Calculated properties

Task: estimate the LAK on r2SCAN geometries result for an O atom (bonded to 3 In and 1 Ga at 1.89 to 2.35 Å) in amorphous InGaZnO$_4$ quenched at 270 K/ps (defect-free, melt-quenched sample 1) (remark: such values missed their lab check; a learned potential made the glass).
Answer: quadrupole coupling C_Q of ¹⁷O 1.90 MHz